First-principles data

Q: What does PBEsol give for PbSiGe2 [P3m1, #156] (-2% biaxial strain parallel to (11-20))?
A: The mean density of states in a window of roughly ±0.2 eV centred on E_F is 0.185 states/eV per atom, the total energy per atom referenced to zero strain is 6.205 meV atom⁻¹ and the average in-plane normal stress (+ tensile, − compressive) is -1.933 GPa.

Task: estimate the PBEsol result for LiEuHfWO6 [F-43m, #216].
Answer: volume 13 A^3/atom

Task: estimate the PBE result for a two-dimensional (2D) nanosheet of PbO (in-plane uniaxial ε = -1.2%, ⊥ shortest lattice translation).
Answer: harmonic mean of the directional hole effective masses 1.742 m0, total energy per atom referenced to zero strain 0.362 meV atom⁻¹ and uniaxial stress as force per unit width (positive for tension) -0.154 N/m

Q: What does PET-OMat-S (machine-learned potential) give for RbLiTa2O6 [Fm-3m]?
A: The volume is 13 A^3/atom.

Q: What does r2SCAN give for MnSb2F8 [P21/c, #14]?
A: The magnetic moment per atom is 0.5 Bohr magnetons per atom.

Task: estimate the LDA result for InAlO3 [R3m, #160] (remark: doubtful).
Answer: harmonic mean of the directional hole effective masses 1.441 m0

Q: What does PET-OMat-S (machine-learned potential) give for IrSi [P213, #198]?
A: The incompressibility is 237 GPa.

Task: estimate the PBEsol result for willemite-II Si3N4 [I-43d] (+1.6% uniaxial strain along [001]) (remark: doubtful: the k-points may have missed a band edge, or a crossing of bands).
Answer: m_e* 0.73 m0
In experiments on Si3N4 (amorphous), the electron mass is 0.5 m_e (film, approximate value).

Q: What does r2SCAN give for Rb2V4O7 [P-31m]?
A: The largest local magnetic moment (spin contribution) is 1.950 Bohr magnetons.

Task: estimate the PBEsol result for a two-dimensional (2D) nanosheet of Zr3S5Te (remark: doubtful: it includes the strain energy of another functional's geometry).
Answer: formation enthalpy -1.5 eV atom⁻¹

Task: estimate the PBEsol result for ordered CdS0.5Se0.5 [P3m1, #156].
Answer: lowest Γ-point phonon frequency excluding acoustic modes (imaginary reported as negative) 36.92 cm-1

Q: What does r2SCAN give for wolframite-type ScNbO4 (-2% biaxial strain parallel to (001))?
A: The m_e* is 1.85 m0.

Q: What does PET-OMat-S (machine-learned potential) give for Ge2Si [Fm-3m, #225]?
A: The lowest Γ-point phonon frequency excluding acoustic modes (imaginary reported as negative) is 146.3 cm-1.

Q: What does MACE-MPA-0 (machine-learned potential) give for BaLaCo2O6 [P4/mmm, #123] (ε_biax = +2% in the (001) plane, all other strains zero)?
A: The total energy per atom referenced to zero strain is 7.847 meV atom⁻¹ and the average in-plane normal stress (+ tensile, − compressive) is 4.962 GPa.

Task: estimate the PBEsol result for Pb2Ge5C [P3m1].
Answer: crystallographic density D_x 6.870 g/cm^3, average nearest-neighbor distance 2.422 Å, unit-cell parameter a 3.999 Å, lattice parameter c 13.78 Å and average distance from the Pb site to the atoms in its nearest-neighbour shell 2.616 Å

Task: estimate the WC result for LaCeH6 [R-3m, #166].
Answer: magnetic moment per atom 0.1 Bohr magnetons per atom